LAK on r²SCAN geometries predicts that an O atom (bonded to 2 In and 1 Ga; 3.03 Å from the defect) at an O vacancy (charge +2; the missing O was bonded to 2 In and 2 Ga; nearest metals Ga at 2.2 Å, In at 2.3 Å, Ga at 2.3 Å, In at 2.7 Å and Zn at 3.0 Å) in amorphous InGaZnO4 (a-InGaZnO4) (remark: such values missed their lab check; a learned potential made the glass; includes a lasting rearrangement of the glass) has a quadrupole coupling C_Q of ¹⁷O of 4.27 MHz.